Simulation summary

Compound, Symmetry, Case, Theory, Remark, Result
the gas-phase abstraction Sc(MeCp)3 + OH → Sc(cyclo[C(CH2)CHCHCHCH])(MeCp)2 + H2O, -, -, transition-state theory with Eckart tunneling on ωB97M-V//ωB97X-D3(BJ), "not checked against measurements; in ωB97M-V at 300 °C it's limited by collisions, so only an upper bound; overstated, as the saddle lies below the reactants", "log10 of the reaction probability per collision (100 °C, high-pressure limit) 0.0; log10 of the reaction probability per collision (200 °C, high-pressure limit) 0.0; log10 of the reaction probability per collision (300 °C, high-pressure limit) 0.0; log10 of the reaction probability per collision (400 °C, high-pressure limit) 0.0"
HZO (HfZrO4), Pc, "substitutional carbon on the oxygen site complexed with substitutional titanium on the hafnium site (C_{O}–Ti_{Hf}), polar orthorhombic phase, Hf and Zr in alternate (001) planes, charge -1, spin 1/2, on the O site with 2 Hf and 1 Zr at a mean 2.11 Å, about C1 symmetry, nucleus: Zr with 6 O at 2.03 to 2.32 Å and 1 C at 2.27 Å, 2.27 Å from the atom with the most spin", PBEsol on HSE06 geometries, hardly checked against measurements for such a metal; this charge is never the stable one; the isotropic part is numerically unsure by about 3 MHz; the isotropic part lacks core polarization, isotropic ⁹¹Zr hyperfine coupling a -2.60 MHz
glassy Ga2O3, -, "Ga atom (bonded to 5 O; 2.92 Å from the defect) at an O vacancy holding one H (charge -1; as H on metal; the missing O was bonded to 3 Ga; nearest metals Ga at 1.5 Å, Ga at 1.7 Å, Ga at 2.0 Å, Ga at 3.1 Å and Ga at 3.3 Å)", LAK on r2SCAN geometries, such values missed their lab check; a learned potential made the glass; metals trap two of the electrons, quadrupole coupling C_Q of ⁷¹Ga -16.5 MHz
c-indium oxide, -, "indium–oxygen divacancy (V_{In}–V_{O}), on the In site with 6 O neighbours at a mean 2.19 Å, net spin 1 μB at charge +2 and 0 μB at charge +1", DFT-r2SCAN, one charge is never the lowest (negative U); a lower electronic state was found; such values missed their lab check, "relaxation energy (charge +2, from the geometry of charge +1) 1.00 eV; Huang Rhys factor (charge +2, from the geometry of charge +1) 30; effective phonon energy (charge +2, along the +2/+1 configuration coordinate) 29 meV; relaxation energy (charge +1, from the geometry of charge +2) 1.18 eV; Huang Rhys factor (charge +1, from the geometry of charge +2) 36; effective phonon energy (charge +1, along the +2/+1 configuration coordinate) 29 meV"
reactant complex of the gas-phase reaction Ru(C2H5)Cp(CO)2 + Si(NH2)(OSiH3)3 → Ru(NH2)Cp(CO)2 + Si(OSiH3)3(CH2CH3), -, singlet; second reactant: a molecular model of an amino group on oxide; surface modeled: silicon oxynitride, ωB97M-V//ωB97X-D3(BJ), not checked against measurements, enthalpy at 298 K relative to the separated reactants -27.2 kJ/mol
tantalum diboride (TaB2), P6/mmm, "F at a vacancy trap on the B sublattice, F next to 1 B", DFT-r2SCAN, "the real crystal is probably full of vacancies, unlike this ideal one", vibrational energy ħω of F in the fixed host (lowest of three modes) 44 meV; vibrational energy ħω of F in the fixed host (middle of three modes) 55 meV; vibrational energy ħω of F in the fixed host (highest of three modes) 62 meV
NH on Mo(321) in the presence of 14.4 nm⁻² of preadsorbed NH, -, 1.11 nm² cell, rev-vdW-DF2, the search may have missed a lower arrangement of the layer, net Bader charge on the adsorbate -0.81 e; work function change on adsorption -0.12 eV; highest harmonic wavenumber of the adsorbate 3353 cm-1
the reaction SiH2Cl2* → SiHCl2* + H* on Si-terminated TaSi2(10-12) precovered with 7.9 Br per nm², -, 1.53 nm² cell, harmonic transition-state theory on r2SCAN+rVV10//rev-vdW-DF2, "the same calculation in rev-vdW-DF2 missed its lab check on clean surfaces' barriers; the layer has a lower arrangement that the search missed; the surface itself rearranges; the layer rearranges into a higher form than its reference, and a lower one may exist; may include a further rebuilding of the surface; the barrier may be far too high, as the top wasn't joined to the reactant; no saddle, as the path falls straight to the products", "log10 of the reaction probability per collision from the gas (300 °C, if the layer doesn't block it) -16.4"